Simulation summary

In2BiSb (P4mm)
functional: WC
density of states within about 0.4 eV of the Fermi level: 0.357 states/eV per atom